Computed values

formula  space group  theory  formation energy [eV per atom]  expt.
trigonal Br2CLu2  #164  HSE06+D3  -1.51  -
tetragonal Li2LuO4Y  #123  r2SCAN  -2.92  -
NdTiNbO6  P21/c  r2SCAN  -3.38  -
monoclinic Br3H4In2N  #3  r2SCAN  -0.63  -
celestine (O4SSr)  -  r2SCAN  -2.42  formation enthalpy -1444.7 kJ/mol (298 K)
trigonal Hf2NaPS2  #164  r2SCAN  -1.63  -
tetragonal Au3O2Rb7  #139  r²SCAN+rVV10  -0.65  -
tetragonal HgPbS4Zr  #82  HSE06  -0.79  -
cubic GaLiPd  #216  r2SCAN  -0.38  -
tetragonal NaSbSr  #129  r²SCAN+rVV10  -1.00  -
orthorhombic CaGeH2O4  #43  r2SCAN  -1.98  -
ScCo3B2  P6/mmm  PBEsol  -0.61  -
rhombohedral MnNiO6Sc2  #146  r²SCAN+U  -2.76  -
orthorhombic K2Se4TiZn  #21  r²SCAN+rVV10  -1.24  -
hexagonal AcAg3Cu2  #191  r2SCAN  -0.11  -
rhombohedral ClK2N3  #166  r²SCAN+rVV10  -0.89  -